DFT results

Task: estimate the HSE06 on r2SCAN+rVV10 geometries result for vacancy-compensated Sr-doped Pca2₁ Hf0.5Zr0.5O2, Sr on 3.12% of cation sites and vacancies on 1.56% of O sites ((001) film, εxx = εyy = -3%, single SQS cell (Zr16Hf15SrO63), lowest unconstrained switching pathway found, 32 f.u. switched) (remark: not checked against measurements; the path passes a structure below both polar states).
Answer: switching barrier 27.0 meV per formula unit

Q: What does r2SCAN meta-GGA give for polar orthorhombic (Pca21) Hf0.5Zr0.5O2 with Lu on 6.25% of the cation sites and compensating vacancies on 1.56% of the O sites ((111) film at +2% biaxial strain, one quasi-random Hf15Zr15Lu2O63 cell, uniform polarization reversal with the polar and spacer layers swapping roles) (remark: not checked against measurements)?
A: The switching barrier is 28.4 meV per formula unit, the energy of the reversed state relative to the start, with the dopants left in place is 4.7 meV per formula unit and the spontaneous polarization (half the charge switched along c) is 41.4 μC/cm².

Q: What does r2SCAN meta-GGA give for polar orthorhombic (Pca21) Hf0.5Zr0.5O2 with Se on 1.56% of the anion sites (stress-free, one quasi-random Hf16Zr16O63Se cell, uniform polarization reversal with oxygen crossing the cation planes, through Pbcm) (remark: not checked against measurements)?
A: The switching barrier is 139.3 meV per formula unit, the energy of the reversed state relative to the start, with the dopants left in place is 1.6 meV per formula unit and the spontaneous polarization (half the charge switched along c) is 67.0 μC/cm².

Q: What does DFT (PBEsol) give for Ca and Sn co-doped wurtzite GaN (4.17% and 4.17% of cation sites, respectively) (no applied stress, one quasirandom Ga44Ca2Sn2N48 supercell, lowest-energy route found for polarity inversion of 48 f.u., path unconstrained) (remark: not checked against measurements)?
A: The switching barrier is 102.0 meV per formula unit.